tetragonal Ga2In4Sb3As3 (P-4m2)
functional: LAK
remark: doubtful: it includes the strain energy of another functional's geometry
formation energy from the elements: -0.3 eV/atom

tetragonal Ga10Ni2NbTaTi2 (I4/mmm)
functional: HSE06
remark: doubtful: it includes the strain energy of another functional's geometry
formation energy from the elements: -0.2 eV/atom

tetragonal NiPtIr2 (I-4m2)
functional: r²SCAN
formation energy from the elements: 0.0 eV/atom

Ti4FeAl2O (P-3m1)
functional: HSE06
remark: doubtful: it includes the strain energy of another functional's geometry
formation energy from the elements: -0.7 eV/atom

rhombohedral GaCu2AuSc4 (R-3m)
functional: PBEsol
formation energy from the elements: -0.5 eV/atom

Ca2MgPt4Al3 (P-4m2)
functional: LDA
remark: doubtful: it includes the strain energy of another functional's geometry
formation energy from the elements: -1.0 eV/atom

cubic Rh21B6Sn2 (Fm-3m)
functional: r²SCAN
formation energy from the elements: -0.3 eV/atom

tetragonal SnAgMn2Te4 (I-42m)
functional: MACE-MPA-0 (machine-learned potential)
formation energy from the elements: -0.2 eV/atom

tetragonal Hg4SSe2Te (P-4m2)
functional: PBEsol
formation energy from the elements: -0.2 eV/atom

monoclinic Sr2Si3O8 (C2/m)
functional: LDA
remark: doubtful: it includes the strain energy of another functional's geometry
formation energy from the elements: -3.2 eV/atom

orthorhombic ZrScP2 (Imma)
functional: MS-B86bl
remark: doubtful: it includes the strain energy of another functional's geometry
formation energy from the elements: -1.5 eV/atom

triclinic VZr2Te4 (P-1)
functional: PBEsol
formation energy from the elements: -0.8 eV/atom

cubic AuBa (Pm-3m)
functional: HSE06
remark: doubtful: it includes the strain energy of another functional's geometry
formation energy from the elements: -0.7 eV/atom

orthorhombic Mg2HgTe3 (Imm2)
functional: PET-OMAD-S (machine-learned potential)
formation energy from the elements: -0.6 eV/atom

rhombohedral Pb2Cs2AsP (R3m)
functional: SevenNet-l3i5 (machine-learned potential)
formation energy from the elements: -0.4 eV/atom

trigonal CdHgSSe (P3m1)
functional: PET-OMat-S (machine-learned potential)
formation energy from the elements: -0.4 eV/atom

trigonal TiCaSeO6 (P312)
functional: SevenNet-l3i5 (machine-learned potential)
formation energy from the elements: -2.0 eV/atom

rhombohedral HfBi2CaO6 (R3)
functional: MACE-MPA-0 (machine-learned potential)
formation energy from the elements: -2.4 eV/atom

orthorhombic PdNiRh4Ti2 (Cmmm)
functional: r²SCAN
remark: doubtful: it includes the strain energy of another functional's geometry
formation energy from the elements: -0.6 eV/atom

tetragonal TiCuCdSe4 (I-4)
functional: TM
formation energy from the elements: -0.4 eV/atom

triclinic Cu4Ba4TeSSe4 (P-1)
functional: MACE-MPA-0 (machine-learned potential)
formation energy from the elements: -1.1 eV/atom

BaCuSO (Pmmm)
functional: PBEsol
formation energy from the elements: -1.2 eV/atom

Cs3RhF6 (Fm-3m)
functional: PBEsol
formation energy from the elements: -2.3 eV/atom

hexagonal AlTi4C2Te (P-6m2)
functional: PET-OMAD-S (machine-learned potential)
formation energy from the elements: -0.7 eV/atom

tetragonal MnMgSi (P4/nmm)
functional: PET-OMat-S (machine-learned potential)
formation energy from the elements: -0.3 eV/atom

trigonal Ag3Pt4Cu (P3m1)
functional: MACE-MPA-0 (machine-learned potential)
formation energy from the elements: 0.0 eV/atom

Fe5Pt4Co (Pmmm)
functional: r²SCAN
remark: doubtful: it includes the strain energy of another functional's geometry
formation energy from the elements: -0.2 eV/atom

Mn3Pt5 (P2/m)
functional: r²SCAN
formation energy from the elements: -0.6 eV/atom

hexagonal PbRbGeO3F (P-6m2)
functional: PBEsol
formation energy from the elements: -1.5 eV/atom

Cr6WSi (Pm-3)
functional: SevenNet-0 (machine-learned potential)
formation energy from the elements: -0.2 eV/atom

SrLaGa8 (C2/m)
functional: r²SCAN
remark: doubtful: it includes the strain energy of another functional's geometry
formation energy from the elements: -0.5 eV/atom

YSnGe (P63/mmc)
functional: HSE06
formation energy from the elements: -0.4 eV/atom